{"compound": "TiNiSi4", "space_group": "P4/mmm", "system": "+1.6% biaxial strain in the (100) plane, other dimensions held", "method": "r²SCAN", "λ": 0.245, "300 K electron mean free path [nm]": 10.23}
{"compound": "MgPdNiIn", "space_group": "F-43m", "method": "r²SCAN", "λ": 0.321, "300 K electron mean free path [nm]": 14.13}
{"compound": "Cu6InSn", "space_group": "Fm-3m", "method": "r²SCAN", "λ": 0.309, "300 K electron mean free path [nm]": 15.01}
{"compound": "Ta2NbTiN4", "space_group": "Pmm2", "system": "on the lattice of Ta2NbVN4", "method": "GGA-PBEsol", "λ": 0.262, "300 K electron mean free path [nm]": 6.950}
{"compound": "NbW", "space_group": "Cmm2", "method": "r²SCAN", "λ": 0.396, "300 K electron mean free path [nm]": 10.31}
{"compound": "Ta2NbCN2", "space_group": "Imm2", "method": "r²SCAN", "λ": 0.355, "300 K electron mean free path [nm]": 8.175}
{"compound": "LaMg", "space_group": "Imma", "method": "r²SCAN", "λ": 0.776, "300 K electron mean free path [nm]": 3.264}
{"compound": "TiZrTa2N4", "space_group": "Pmm2", "method": "r²SCAN", "λ": 0.510, "300 K electron mean free path [nm]": 5.371}